Calculated properties

Within DFT-PBEsol, the neutral point defect Vac(O) (site 4 of 4) in Nb2HfBa3O9 in P4/mmm, tetragonal (periodic cell with 30 atoms) is found to have a density of states within about 0.4 eV of the Fermi level of 0.317 states/eV per atom.

LaCuPt4 in Cmmm was studied in DFT-PBE, where its density of states within about 0.4 eV of the Fermi level equals 0.625 states/eV per atom.

The point defect W(Re) in cubic ReO3 (on 1 of 8 sublattice sites) was studied in r²SCAN+rVV10, where its density of states within about 0.4 eV of the Fermi level equals 0.239 states/eV per atom.

The point defect P(S) (8-fold site) in Cu4KS3 in P4/mmm, tetragonal (on 1 of 12 sublattice sites) was studied in rSCAN, where its density of states within about 0.4 eV of the Fermi level equals 0.386 states/eV per atom.